Computed values

HSEsol gives MgMoN2 in P63/mmc a calculated band gap of 1.23 eV.

the study of doping limits (r2SCAN+rVV10, against HSE06's band edges) gives SnSi7 in P63mc a p-type doping limit above the valence-band top of -1.52 eV and a n-type doping limit below the conduction-band bottom of -1.05 eV.

r2SCAN predicts that the (212) CoAlGe surface in Pnma (spin polarisation off) has a work function of 4.57 eV.

r2SCAN+rVV10 gives CdIn39Bi39O in Pm a formation energy of -0.04 eV/atom.

r2SCAN predicts that the (411) Zr4MoGe3 surface in I4/mcm has a surface energy of 1.88 J/m2.

r2SCAN gives Cu3VTe3Se in R3m a bulk modulus of 36 GPa.

r2SCAN predicts that the (0001) Ta8Nb4N11 surface in R-3m has a work function of 4.91 eV.

r2SCAN predicts that VSbO5 in P212121 has a shear modulus of 47 GPa and a Young's modulus of 115 GPa.